PBEsol predicts that InAlSc4N6 in Cmmm (remark: doubtful) has a direction-averaged hole mass m_h (harmonic mean) of 0.354 m_0.

PBEsol gives the Mg_Li defect in LiC6 in P6/mmm (under -3% of biaxial strain in the (0001) plane, 1 in 6) a unit-cell parameter a of 4.180 Å.

PBE gives a CuNiCo(100) slab in C2/m (18.3 Å film) a net magnetic moment μ of 0.73 μ_B/atom.

PBEsol+D3 predicts that the (11-20) surface of CuPt-ordered Ga2PAs in R3m (8.0 Å film) has a specific surface energy of 0.92 J/m^2.

HSE03 gives TiZr2HfO8 in I-4 a computed largest gap near E_F of 4.739 eV and a computed highest occupied to lowest unoccupied eigenvalue gap of 4.739 eV.

PBEsol gives a brannerite cadmium metavanadate(010) slab (3.5 Å film) a mean nearest-neighbor separation of 1.754 Å, a film thickness t from the outermost nuclear positions of 2.568 Å and a minimum atomic pair distance r_min of 1.674 Å.

GFN1-xTB (tight binding) gives the Vac_S^× defect (site 2 of 4) in W3NbS8 in P-6m2 (36-atom cell) (remark: doubtful: the average over energy may be far from the value at the Fermi level itself, and can even change the other way) a density of states within about 0.4 eV of the Fermi energy of 0.264 states/eV per atom.

PBE gives the Si_Al defect (site 7 of 8) in Al12Hf3Sc in P4mm (1 in 24) a unit-cell parameter a of 3.997 Å, a lattice parameter c of 17.19 Å, a mean distance between the dopant and its 12 nearest neighbours of 2.921 Å and a relative change in mean atomic volume of -0.655 %.

When bulk CdSnO3 (ilmenite, R-3) is measured, the band gap is 3.07 eV. r2SCAN predicts that an ilmenite cadmium metastannate(11-20) slab (8.2 Å film) has a computed direct band gap of 1.710 eV.

LDA predicts that the (010) surface of Ta2O5 in Cmmm (6.4 Å film) has a specific surface energy of 0.94 J/m^2.

r2SCAN+rVV10 gives a two-dimensional (2D) nanosheet of rhombohedral chromium tribromide (2 layers) a mean nearest-neighbor separation of 2.504 Å, a geometric thickness (center to center of the outermost atoms) of 9.019 Å and an average layer-to-layer distance of 6.147 Å.

PBEsol predicts that an Al2Lu2GeSi(100) slab in Imm2 (7.9 Å film) has a work function φ of 3.73 eV.

PBEsol predicts that InAlSc2O6 in R3 has an electron effective mass m* of 0.49 m_0.

SevenNet-l3i5 (machine-learned potential) gives a HZO(100) slab in Pmmn (5.4 Å film) a specific surface energy of 1.60 J/m^2.

LDA gives a FeTeS(010) slab in P21/c (8.9 Å film) (remark: doubtful: it includes the strain energy of another functional's geometry) a specific surface energy of 0.73 J/m^2.

LDA gives the (100) surface of NbNi3 in Pmmn (6.4 Å film) (remark: doubtful: it includes the strain energy of another functional's geometry) a specific surface energy of 2.80 J/m^2.